r²SCAN run on Fe3Sn7 (Im-3m) finished: elastic tensor component C11 = 122 GPa, elastic tensor component C12 = 27.3 GPa, elastic tensor component C44 = 17.7 GPa
r²SCAN+rVV10 run on rhombohedral Rb4Ce3PuSe8 (R-3m, No. 166) finished: ⟨V_Bader⟩(Rb) = 28.9 Å^3, ⟨V_Bader⟩(Ce) = 21.6 Å^3, ⟨V_Bader⟩(Pu) = 22.3 Å^3, ⟨V_Bader⟩(Se) = 39.9 Å^3
r²SCAN run on monoclinic GdY15O24 (C2, No. 5) finished: effective density of states at the valence band edge at 300 K = 2.6e+20 per cm³, energy offset ΔE to the next same-spin valence band = 0.00 eV, separation of the valence-band edges of the two spin channels = 0.10 eV
r²SCAN+rVV10 run on C18H10Cl2N2O2 (P-1) finished: nitrogen 2p occupation number per atom = 3.4, VBM-referenced center of mass of the occupied N 2p partial DOS = -6.00 eV, chlorine 3p occupation number per atom = 5.1, VBM-referenced center of mass of the occupied Cl 3p partial DOS = -4.04 eV
r²SCAN run on orthorhombic GdCoC2 (Amm2, No. 38) finished: relative change in magnetic moment per unit volumetric strain, (dM/M)/(dV/V) = 0.09, modulus of hydrostatic compression = 165 GPa
r²SCAN with spin–orbit coupling run on C8H20N2O9 (C2/c) finished: valence-band spin-splitting energy = 0.00 meV, coefficient α of the SOC-induced valence-band spin splitting = 0.00 eV Å, spin splitting of the conduction band = 0.00 meV, conduction band spin splitting parameter αc = 0.00 eV Å
HSE run on monoclinic GaUBr5 (C2/c, No. 15) finished: size of the largest magnetic moment inside any uranium atomic sphere = 1.94 μB
HSE run on monoclinic C13H10ClI2N (C2/c, No. 15) finished: calculated min. direct gap = 2.32 eV, bandgap calculated with spin–orbit coupling (SOC) = 2.07 eV, calculated minimum direct band gap with spin-orbit coupling = 2.12 eV
r²SCAN+rVV10 run on triclinic Au(AsF6)2 (P-1, No. 2) finished: largest sphere-integrated spin magnetisation = 0.61 μB
r²SCAN with spin–orbit coupling run on Tl4TiSe4 (P21/c) finished: r²SCAN bandgap including SOC = 2.04 eV
r²SCAN run on hexagonal Sc6PdTe2 (P-62m, No. 189) finished: incompressibility = 78 GPa
r²SCAN run on cubic La4RuIn12 (Im-3m, No. 229) finished: unscreened intraband plasma energy = 3.24 eV, lowest plasmon frequency = 12.02 eV, Q_LSP (−ε′/ε″) at 633 nm = 0.16, solar absorptance of an opaque sample = 37 %, light transmittance τv of a 10 nm layer = 19 %, avg. Im ε_inter for λ from 800 to 2500 nm = 43
r²SCAN+rVV10 run on monoclinic BiCuO2 (P2_1/m, No. 11) finished: hole mass along the b-axis = 1.0 mₑ, m* of holes at 7° from the normal to (100) = 1.6 mₑ, hole effective mass at 7° from the c axis = 6.2 mₑ
r²SCAN+rVV10 run on trigonal CsAgSnCl6 (P312, No. 149) finished: cesium 5p occupation number per atom = 6.0, VBM-referenced center of mass of the occupied Cs 5p partial DOS = -7.10 eV, silver 4d occupation number per atom = 9.9, VBM-referenced center of mass of the occupied Ag 4d partial DOS = -1.41 eV, tin 5s occupation number per atom = 1.1, VBM-referenced center of mass of the occupied Sn 5s partial DOS = -8.83 eV
r²SCAN run on Ba4AlNbO8 (Cmmm) finished: barium 5p occupation number per atom = 5.9, VBM-referenced center of mass of the occupied Ba 5p partial DOS = -10.87 eV, aluminum 3p occupation number per atom = 0.7, VBM-referenced center of mass of the occupied Al 3p partial DOS = -3.59 eV, niobium 4d occupation number per atom = 2.7, VBM-referenced center of mass of the occupied Nb 4d partial DOS = -3.78 eV
r²SCAN run on tetragonal AgNi2VS4 (P-42m, No. 111) finished: incompressibility = 40 GPa
r²SCAN run on Y2IrGa3 (Cm), 193Ir Mössbauer spectrum finished: Ir Mössbauer shift δ (w.r.t. Ir metal) = 0.58 mm/s
r²SCAN run on tetragonal MgHf3Ru4 (P4/mmm, No. 123) finished: incompressibility = 178 GPa
r²SCAN+rVV10 run on monoclinic FrAlS3 (P2_1/c, No. 14) finished: average Bader charge of Fr = 0.85 e, average Bader charge of Al = 2.34 e, average Bader charge of S = -1.06 e
r²SCAN run on rhombohedral Y8GeSe4S3 (R-3m, No. 166) finished: CIELAB lightness L* = 59, colour parameter a* = 7, colour coordinate b* = 9, C*ab = 11
HSE run on monoclinic SrCaN (P2_1/m, No. 11) finished: calculated E_gap = 0.00 eV
r²SCAN+rVV10 run on C4H2Ag2O4 (P21/c) finished: B/G ratio = 2.65, P-wave velocity VP = 3.65 km s⁻¹, shear wave velocity = 1.83 km s⁻¹, average elastic wave velocity vm = 2.05 km s⁻¹, Debye characteristic temperature = 277 K, κ_min = 0.84 W/(m·K)
r²SCAN run on tetragonal Y5CuZn4 (P4/mmm, No. 123) finished: position of the reflectivity dip = 400 nm, dip reflectivity R_dip = 44 %
r²SCAN run on monoclinic Hf3Zr2Fe2 (C2/m, No. 12) (remark: metallic, and in good metals electrons carry most of the heat) finished: B/G ratio = 2.40, P-wave velocity VP = 4.10 km s⁻¹, shear wave velocity = 2.12 km s⁻¹, average elastic wave velocity vm = 2.37 km s⁻¹, Debye characteristic temperature = 264 K, κ_min = 0.65 W/(m·K)